First-principles data

## SiH$_{3}$ on Ni(111)
RPBE//rev-vdW-DF2 results
remark: the same calculation in rev-vdW-DF2 missed its lab check
formation energy (against SiH4(g) and H2(g)): -0.98 eV

## cyclo[CH(O)CHCHCHCH] adsorbed on Ru(10-15)
optB88-vdW//rev-vdW-DF2 results
remark: the same calculation in rev-vdW-DF2 missed its lab check
formation energy (against H2O(g), CH4(g) and H2(g)): 3.99 eV

## CHC on the (111) surface of iridium precovered with 4.8 CH$_{3}$C species per nm², 1.03 nm² surface supercell
rev-vdW-DF2 results
remark: this method missed its lab check on clean surfaces
formation energy (against CH4(g) and H2(g)): 3.01 eV
change in adsorption energy from the clean surface (positive if weaker): 0.50 eV

## interstitial O$_{2}$ molecule in a-InGaO with In:Ga = 1:5, void-adjacent site where it sits as triplet O$_{2}$ in charge state 0, neither O bonded to a metal, E$_{F}$ at the CBM, relative to O$_{2}$ gas
HISS results
remark: a learned potential made the glass; not checked against measurements, and a related check on crystals missed; without dispersion; one site in one model
formation energy (charge 0): 1.10 eV
formation energy (charge -1): -0.27 eV
formation energy (charge -2): -1.24 eV